According to DFT-HSE06, Suzuki phase Na$_6$MnCl$_8$ has a magnetization M of 0.3 μB/atom.
At the SevenNet-0 (machine-learned potential) level, SnPbGe2Se2S2 [P1] shows an average volume per atom of 26 Å³/atom.
According to DFT-PBEsol, the (11-20) surface of Si2CGe [R3m] (8.4 Å film) (remark: doubtful: the cells may differ in a second way, such as a distortion that only some of them made, so their differences needn't come from the stated change) has a γ$_{surf}$ of 0.6 J m-2.
At the DFT-PBE level, Na$_3$LiBr$_3$Cl [R3m] shows an average electronic part of the relative permittivity of 2.346, a n$_∞$ (orientational average) of 1.532 and a linear birefringence (e-ray index minus o-ray index) of -0.001.
According to PET-OMat-S+D3(BJ) (machine-learned potential), ordered GaSe$_{0.875}$S$_{0.125}$ [P3m1] has an incompressibility of 31 GPa.
According to DFT-PBE, the (110) surface of ScTaFe [Fmmm] (9.0 Å slab) (remark: doubtful) has a DOS within ~0.2 eV of E$_F$ of 1.327 states/eV per atom.
At the MACE-MPA-0 (machine-learned potential) level, the (100) surface of Sr$_2$ZrTiO$_6$ [I4/m] (5.6 Å slab) shows a γ$_{surf}$ of 0.8 J m-2.
At the DFT-PBEsol level, CuSn4 [Ccce] shows a lowest ω$_{opt}$(Γ) (< 0 if imaginary) of 35.13 cm⁻¹.